First-principles data

According to r2SCAN+U, HfVF<sub>6</sub> (space group Fm-3m, no. 225) has a V spin moment magnitude (with SOC) of 2.27 Bohr magnetons.

At the DFT-r2SCAN level, TiMnAu<sub>4</sub> (space group P4/mmm, no. 123) shows a Ti spin moment magnitude (with SOC) of 0.66 Bohr magnetons, a Mn spin moment magnitude (with SOC) of 4.20 Bohr magnetons and a net spin moment with SOC of 3.42 μB per formula unit.